Simulation summary

Calculations on the (11-20) surface of Al2NP (space group R3m) (6.9 Å film) with PBE+D3 yield an electron affinity (EA) of 3.9 eV.

With PBE, we obtain for the (11-20) face of MgZrN<sub>2</sub> (space group R-3m, no. 166) (9.7 Å thick) an electron affinity (EA) of 2.5 eV.

Calculations on the (11-20) face of ordered Ga<sub>0.25</sub>Al<sub>0.75</sub>N (space group P3m1, no. 156) (7.8 Å thick) with PBEsol yield an electron affinity (EA) of 3.3 eV.

Calculations on the (1 0 0) face of ordered Ge<sub>0.5</sub>Si<sub>0.5</sub>O<sub>2</sub> (space group P-42<sub>1</sub>m, no. 113) (4.3 Å thick) with PBEsol yield an electron affinity (EA) of 5.6 eV.

With rev-vdW-DF2, we obtain for an atomically thin sheet of GeSb<sub>2</sub>Se<sub>2</sub>Te<sub>2</sub> (space group R3m, no. 160) (layer number N = 1) (remark: doubtful) an electron affinity (EA) of 5.1 eV.

Calculations on the (11-20) face of PbSiGe<sub>2</sub> (space group P3m1, no. 156) (4.2 Å thick) with PBEsol yield an electron affinity (EA) of 4.5 eV.

With PBE, we obtain for a sheet of InSb3SeS2Te3 (remark: doubtful) an electron affinity (EA) of 4.9 eV.

With PBE+D3(BJ), we obtain for an atomically thin sheet of Pd<sub>3</sub>P<sub>2</sub>S<sub>8</sub> (space group P-3m1, no. 164) (layer number N = 1) an electron affinity (EA) of 4.6 eV.

With PBEsol, we obtain for the (11-20) face of ordered Cd<sub>0.5</sub>Zn<sub>0.5</sub>Te (space group R3m, no. 160) (9.0 Å thick) an electron affinity (EA) of 3.8 eV.

Calculations on the (0 1 0) face of CaV<sub>2</sub>O<sub>6</sub> (space group C2/m, no. 12) (7.3 Å thick) with HSEsol yield an electron affinity (EA) of 4.0 eV.

Calculations on an atomically thin sheet of CaCdBr<sub>4</sub> (space group P2/m, no. 10) (number of layers: 3) with LDA yield an electron affinity (EA) of 4.6 eV.

Calculations on the (1 1 0) face of MgV<sub>2</sub>O<sub>6</sub> (space group C2/m, no. 12) (6.5 Å thick) with PBE yield an electron affinity (EA) of 4.9 eV.

Calculations on the (1 0 0) face of InGaSTe (space group Pmn2<sub>1</sub>, no. 31) (8.2 Å thick) with LDA yield an electron affinity (EA) of 5.0 eV.

Calculations on the (0 1 0) face of ordered Hf<sub>0.5</sub>Zr<sub>0.5</sub>O<sub>2</sub> (space group Pc, no. 7) (10.5 Å thick) with revTPSS yield an electron affinity (EA) of 2.9 eV.

Calculations on an atomically thin sheet of HfSSe (space group P3m1, no. 156) (number of layers: 2) with r2SCAN+rVV10 (remark: doubtful) yield an electron affinity (EA) of 5.0 eV.

Calculations on a sheet of NbMoReS6 (space group Cm) (2 layers) with PBE0 (remark: doubtful) yield an electron affinity (EA) of 4.2 eV.

With LDA, we obtain for a sheet of rucklidgeite (PbBi2Te4) (space group R-3m) (1 layer) an electron affinity (EA) of 4.5 eV.

With PBE, we obtain for the (11-20) face of InGaNAs (space group R3m, no. 160) (3.8 Å thick) an electron affinity (EA) of 3.7 eV.

With PBE+D3, we obtain for the (11-20) face of hexagonal InN (3.6 Å thick) an electron affinity (EA) of 4.4 eV. When InN (P63mc) is measured, the electron affinity is 5.8 eV (approximate).

Calculations on the (11-20) face of LiVOS (space group R3m, no. 160) (4.4 Å thick) with PBEsol (remark: doubtful: the cells may differ in a second way, such as a distortion that only some of them made, so their differences needn't come from the stated change) yield an electron affinity (EA) of 3.3 eV.

Calculations on the (1 1 0) face of zinc-blende Si<sub>0.5</sub>Ge<sub>0.5</sub> (9.8-Å-thick slab passivated with hydrogen) with PBEsol yield an electron affinity (EA) of 3.5 eV.

Calculations on the (11-20) surface of CdZnSSe (space group P3m1) (6.2 Å film) with PBE yield an electron affinity (EA) of 3.9 eV.

With HSE06@PBE, we obtain for the (0 1 0) face of Cd<sub>2</sub>HgSTe<sub>2</sub> (space group Imm2, no. 44) (8.9 Å thick) an electron affinity (EA) of 4.3 eV.

Calculations on the (10-10) surface of wurtzite AlN (space group P63mc) (13.5 Å film) with PBE+D3(BJ) yield an electron affinity (EA) of 3.0 eV. In experiments on AlN (P63mc), the electron affinity is 1.9 eV.

With HSE03, we obtain for an atomically thin sheet of CdCl2-type CoCl<sub>2</sub> (number of layers: 2) an electron affinity (EA) of 4.2 eV.

With PBEsol, we obtain for the (10-10) surface of wurtzite AlP (space group P63mc) (6.7 Å film) an electron affinity (EA) of 4.0 eV.

With PBEsol, we obtain for the (11-20) surface of w-BN (space group P63mc) (3.8 Å film) an electron affinity (EA) of 4.2 eV. When BN (cubic, F-43m) is measured, the electron affinity is -0.3 eV.

Calculations on an atomically thin sheet of MgAu<sub>2</sub>SiS<sub>4</sub> (space group Pmn2<sub>1</sub>, no. 31) (layer number N = 1) with optB86b-vdW yield an electron affinity (EA) of 3.6 eV.

Calculations on the (10-10) surface of Sc2InAl3N6 (space group P31m) (14.8 Å film) with PBEsol yield an electron affinity (EA) of 2.2 eV.

With r2SCAN, we obtain for the (0 1 0) face of CSi<sub>7</sub> (space group Cm, no. 8) (3.6 Å thick) an electron affinity (EA) of 4.4 eV.

With r2SCAN+D3(BJ), we obtain for the (1 0 0) face of ordered Cd<sub>0.2</sub>Hg<sub>0.8</sub>Se (space group I-4m2, no. 119) (8.9 Å thick) an electron affinity (EA) of 4.8 eV.

Calculations on the (100) surface of HfO2 (space group P42/nmc) (3.6 Å film) with r2SCAN yield an electron affinity (EA) of 2.1 eV. When HfO2 (phase not stated) is measured, the electron affinity is 2.7 eV.